Simulation summary

With r2SCAN ΔSCF on r2SCAN+rVV10 geometries, we obtain for an O atom (in a molecule with no bond to the surface; bonded to C and Ni; one of 4 alike) of intact adsorbed Ni(acac)2 on OH-terminated α-cristobalite SiO<sub>2</sub>(101) bearing 4.9 single Si–OH groups per square nanometer (adsorption density 0.61 nm⁻²) (remark: its lab check passed, but had no case like this) a core-level O 1s binding energy (from the vacuum level of the adsorbate-free surface, calibrated to one measured line) of 537.93 eV, a core-level O 1s binding-energy shift (relative to the substrate's own line) of -0.04 eV, an initial-state part of the O 1s shift (relative to the substrate's own line) of 0.83 eV and a final-state (screening) part of the O 1s shift (relative to the substrate's own line) of -0.87 eV.
Calculations on cleavage through a sheet of Te on N sites in the (10-10) plane of AlN (space group P63mc) (wurtzite structure, 1.62 Te per nm² or 1 per 4 primitive cells of the plane, neutral cell, cut between atomic planes 1.79 Å apart, with Al and N outermost on both sides, with Te on the relaxed surface after cleaving) with r²SCAN yield a Bader charge of Te of -1.38 e, a shortest Te-Al distance of 2.706 Å, a height of Te above the outermost host atom of 1.05 Å and a magnetic moment of Te of 0.00 μB.
With r2SCAN ΔSCF on HSE06 geometries, we obtain for an O atom (bonded to 3 Al at 1.78 to 1.81 Å; 2.6 Å from the defect's centre; 5.3 Å into the amorphous Al2O3 from the other interface) at an O vacancy with added N (charge -1; 5.4 Å into the amorphous Al2O3 from the interface) in a stack of amorphous Al<sub>2</sub>O<sub>3</sub>/amorphous InGa<sub>3</sub>Zn<sub>2</sub>O<sub>8</sub> heterostructure (remark: atoms' shifts narrowly missed their lab check; one small model of the interface; includes a wider rearrangement of the stack) a core-level O 1s binding-energy shift (relative to the mean line inside the amorphous Al2O3 without the defect) of -0.40 eV.
Calculations on the band of the O-H stretch of OH bonded to Ga (one mode per cell) at the reacting site after the step O-SiH2(NEt2)* + H2O → O-SiH2(OH)* + HNEt2 (earlier: SiH2(NEt2)2 binds at O-H and loses NEt2 as HNEt2) on amorphous InGaZnO4 with 6.9 OH per nm² (1.2 nm² cell) with r2SCAN+rVV10 (remark: not checked against measurements; one small patch, and a learned potential made the glass; the product may have lower forms) yield an infrared intensity (per cell, field normal to the surface) of 2.5 km/mol.